Task: estimate the SevenNet-0 (machine-learned potential) result for the (11-20) surface of MgZnO2 (P3m1) (6.6 Å film).
Answer: surface energy 1.12 J/m²

Task: estimate the PET-OMat-S (machine-learned potential) result for a TiTaC2(110) slab (#123) (t_film = 11.0 Å).
Answer: surface energy 1.37 J/m²